Calculated properties

At the rev-vdW-DF2 level, interstitial oxygen just below the Co/Si-terminated (100) surface of CoSi (least tightly bound of 4 adsorbed O per cell (5.1 per nm²), incorporated at its most favorable site up to 2.15 Å into the slab, with the others kept on the surface) shows a vibrational frequency of O in the fixed host (lowest of three modes) of 423 cm⁻¹, a vibrational frequency of O in the fixed host (middle of three modes) of 507 cm⁻¹ and a vibrational frequency of O in the fixed host (highest of three modes) of 667 cm⁻¹. At the rev-vdW-DF2 level, subsurface interstitial O under the N-terminated ε-TaN(101̄1) surface (4.8 O/nm² adlayer (4 per cell), weakest-bound atom placed in its most stable position 2.15 to 4.3 Å beneath the surface, all others adsorbed) shows a vibrational frequency of O in the fixed host (lowest of three modes) of 638 cm⁻¹, a vibrational frequency of O in the fixed host (middle of three modes) of 666 cm⁻¹ and a vibrational frequency of O in the fixed host (highest of three modes) of 685 cm⁻¹.